Simulation summary

r2SCAN+rVV10 gives Ta2PdSe2S4 (C2/m) a N(EF) including spin-orbit coupling of 0.15 per eV per atom.
r2SCAN+U and HSE06 gives NiO9Sr3Ta2 (No. 164) a total (electronic + ionic) dielectric constant of 36.9. Experiment gives it a static permittivity of 23 (perovskite, ceramic, microwave, 7 GHz).
r2SCAN+U and HSE06 predicts that GeO6SnV (No. 102) (remark: signs depend on the cell's orientation) has a piezoelectric strain coefficient d15 of 1.2 pC/N, a piezoelectric strain coefficient d31 of 0.2 pC/N and a piezoelectric strain coefficient d33 of -0.4 pC/N.
r2SCAN gives strontium dialuminate (No. 15) an average static dielectric constant of 7.1, an average polar phonon energy of 63 meV and an average phonon energy ⟨ħω⟩ of 57 meV.
r2SCAN gives TiW7 (Im-3m) a mean coefficient of linear thermal expansion at 100 K of 3.0 10⁻⁶/K, a mean coefficient of linear thermal expansion at 200 K of 4.3 10⁻⁶/K, a mean coefficient of linear thermal expansion at 300 K of 4.7 10⁻⁶/K, a mean coefficient of linear thermal expansion at 400 K of 4.8 10⁻⁶/K, a mean coefficient of linear thermal expansion at 500 K of 4.9 10⁻⁶/K and a mean coefficient of linear thermal expansion at 700 K of 5.0 10⁻⁶/K.
r2SCAN predicts that KO12P3Sn2 (No. 148) (at 600 K) has a median mean free path of heat carriers of 7.0 nm, a median velocity of the phonons responsible for heat conduction of 2.9 km s⁻¹ and a median τph (heat carriers) of 2.4 ps.
r2SCAN + spin-orbit coupling gives holes in Hg2As3Br (C2/c) (remark: The undoped crystal's own electrons and holes change the coefficient by 10 μV/K or more up to 10¹⁸ per cm³ at 900 K, and the second set's often at heavier doping and lower temperature too. Those values hang on the gap, and on giving electrons and holes the same relaxation time. r2SCAN usually makes a gap too narrow. HSE06 gives these bands a gap of 1.45 eV) a thermopower S with 1e+18 carriers/cm³ at 900 K of 685 μV K⁻¹, a thermopower S with 1e+19 carriers/cm³ at 900 K of 529 μV K⁻¹, a thermopower S with 1e+20 carriers/cm³ at 900 K of 334 μV K⁻¹ and a thermopower S with 1e+21 carriers/cm³ at 900 K of 152 μV K⁻¹.
HSE06 gives the Sn 3d5/2 XPS peak of SnTeZr (No. 129) a binding energy below the Fermi energy of 482.42 eV.
HSE06 + spin-orbit coupling gives conduction electrons in AlO6SbZr (No. 102) a thermopower S with 1e+18 carriers/cm³ at 600 K of -595 μV K⁻¹, a thermopower S with 1e+19 carriers/cm³ at 600 K of -398 μV K⁻¹, a thermopower S with 1e+20 carriers/cm³ at 600 K of -211 μV K⁻¹ and a thermopower S with 1e+21 carriers/cm³ at 600 K of -84 μV K⁻¹.
r2SCAN+rVV10 gives BiInS (No. 12) a cV(298 K) of 0.200 J g⁻¹ K⁻¹.
r2SCAN predicts that Ga5HO8 (No. 186) has a longitudinal piezoelectric e constant maximised over direction of 0.42 C/m², a largest longitudinal piezoelectric modulus d of 2.9 pC/N, a maximum shear piezoelectric charge constant of 7.2 pC/N, an abs(dh) of 0.9 pC/N, a max. longitudinal piezo voltage constant g of 28.4 mV m/N and a largest squared electromechanical coupling coefficient for thickness vibration of 0.6 %.
r2SCAN+rVV10 predicts that Ba6PdSe5 (No. 12) (at 300 K) has a third-order anharmonic force in classically sampled thermal configurations as a percent of the harmonic force of 21 and a four-phonon percentage of the total scattering rate of heat-carrying phonons of 12.